Within DFT (PBE), YSc4N5 (space group C2/m) is found to have a shortest Y nearest-neighbour distance of 2.363 Å and a d_max from Y to its first coordination shell of 2.365 Å.
Within DFT (r2SCAN), Y2AlBN4 (space group Cm) is found to have a shortest Y nearest-neighbour distance of 2.177 Å and a d_max from Y to its first coordination shell of 2.811 Å.